When BaCaMg2Bi4 (Imma) is calculated with optPBE-vdW, the formation energy per atom is -0.61 eV/atom.
We ran DFT-PBEsol on tetragonal RhCu₃ (I4/mmm) and found that its electronic density of states near the Fermi level (within about 0.2 eV) is 0.696 states/eV per atom and its Fermi-surface average of v_F is 2.253 10⁵ m/s.